Calculated properties

regular Si-Si bond with added NH near the interface of SiO2 on relaxed Si0.25Ge0.75(001), 0.7 Å into the Si0.25Ge0.75 from interface 2
functional: r2SCAN
remark: one site in one model; one charge is only metastable; a lower structure may be missing; its rebonding leaves an atom further out short of a bond; the same calculation in HSE06 missed its lab check
(0/-1) charge transition level above the VBM of Si$_{0.25}$Ge$_{0.75}$: 1.92 eV
(0/-2) charge transition level above the VBM of Si$_{0.25}$Ge$_{0.75}$: 1.30 eV
(-1/-2) charge transition level above the VBM of Si$_{0.25}$Ge$_{0.75}$: 0.69 eV